Simulation summary

Formula & Symmetry & Functional & Result \\
\hline
Ag3In2 & P-3m1 & MACE-MPA-0 (machine-learned potential) & elastic stiffness constant C44 13.98 GPa; Poisson's ratio (Voigt–Reuss–Hill average) 0.394; polycrystalline P-wave velocity 2.991 km s⁻¹; S-wave velocity of the polycrystalline material 1.250 km s⁻¹; θD from elastic constants 150.0 K \\
Ga₂AlBSb₄ & P3m1 & PET-OMat-S (machine-learned potential) & elastic stiffness constant C44 26.38 GPa; Poisson's ratio (Voigt–Reuss–Hill average) 0.258; theoretical Vickers hardness (Hv, empirical model) 4.512 GPa; polycrystalline P-wave velocity 4.244 km s⁻¹; S-wave velocity of the polycrystalline material 2.423 km s⁻¹; θD from elastic constants 266.9 K \\